Calculated properties

When gaseous CuCl(vtms)⁺ (doublet, rearranged, cation of: chloro(vinyltrimethylsilane)copper) is calculated with ωB97X-D3(BJ), the zero-point vibrational energy is 4.262 eV. When the reaction Mo(cht)(CO)3 → Mo(cht)(CO)2* + CO (Mo(cht)(CO)3 = tricarbonyl(cycloheptatriene)molybdenum) on amorphous SiO2 with 4.1 OH/nm² (1.45 nm² supercell, gas pressure 10 Pa) is calculated with transition-state theory on optB88-vdW//r2SCAN+rVV10 (remark: r2SCAN+rVV10 missed its lab check on sticking probabilities; one patch of a glass that a learned potential made; the slab has a lower form), the log₁₀ of the net reaction rate per surface site (s⁻¹) at 150 °C, side reactions ignored is -7.3, the log₁₀ of the net reaction rate per surface site (s⁻¹) at 250 °C, side reactions ignored is -5.8, the log₁₀ of the net reaction rate per surface site (s⁻¹) at 350 °C, side reactions ignored is -5.0 and the log₁₀ of the net reaction rate per surface site (s⁻¹) at 450 °C, side reactions ignored is -4.5. We ran r2SCAN+rVV10 on wurtzite Al0.67Sc0.33N doped with 16.7% Ga on the cation sites ((0001) thin film under -2% biaxial strain, one quasirandom Al24Sc16Ga8N48 supercell) and found that its average Bader charge per Al atom is 2.50 e, its average Bader charge per Sc atom is 1.87 e, its average Bader charge per Ga atom is 1.64 e and its average Bader charge per N atom is -2.15 e. When Gd-substituted AlN in the layered hexagonal phase, kept flat, with Gd at 33.3% cation-site occupancy (epitaxial constraint: wurtzite-phase (0001), biaxial strain -2%, single quasirandom configuration, Al32Gd16N48) is calculated with HSE06 on r2SCAN+rVV10 geometries (remark: not checked against measurements), the film energy relative to the wurtzite-type film is 460.6 meV per formula unit. When interstitial F at the intrinsic stacking fault on (111) in Rh (Fm-3m) is calculated with r2SCAN (remark: not checked against measurements), the E_seg at the most favorable fault site, negative for attraction to the fault is -0.033 eV. We ran PBEsol on wurtzite AlN:Mg,Zr (12.5 cation% Mg, 12.5 cation% Zr, substituted only in every second basal plane) (fully relaxed Al36Mg6Zr6N48 supercell, single-domain) (remark: the same calculation in r2SCAN+rVV10 missed its lab check) and found that its piezoelectric coefficient d33 is 11.0 pm/V, its piezoelectric coefficient d31 is -4.4 pm/V, its piezoelectric coefficient d15 is -4.5 pm/V and its clamped-film piezoelectric coefficient d33,f along c is 7.17 pm/V. We ran HISS on the Cd_Si defect in 4H-SiC (P63mc) (at a hexagonal (h) Si lattice site, total spin moment 3 μB in the +1 charge state and 2 μB in the 0 charge state) and found that its offset ΔQ of the potential energy curve minima for charge states +1 and 0 is 0.90 amu^½ Å and its maximum atomic displacement between charge states +1 and 0 is 0.06 Å. When a C atom (in C7H5CoO2; bonded to H, 2 C and Co; one of 5 alike) of reacted CoCp(CO)2 (inserted into a surface Si-Si bond) on F-covered Si(100)-p(2×1) with all dimers doubly occupied (one F per dimer Si) (adsorbate coverage of 0.85 per nm²) is calculated with r2SCAN ΔSCF on r2SCAN+rVV10 geometries (remark: not checked against measurements; other products may be lower), the core-level C 1s binding-energy shift (relative to C bonded to H, 2 C and Co in gaseous CoCp(CO)2) is -0.35 eV, the initial-state part of the C 1s shift (relative to C bonded to H, 2 C and Co in gaseous CoCp(CO)2) is 1.12 eV and the final-state (screening) part of the C 1s shift (relative to C bonded to H, 2 C and Co in gaseous CoCp(CO)2) is -1.47 eV.